Simulation summary

Compound, Symmetry, Theory, Average of the 7 shortest interatomic distances from the In site [angstrom]
C3 In1 N6 Y1, Cm, DFT-r2SCAN, 2.391
In2C3N6, C2/m, DFT-HSE06, 2.366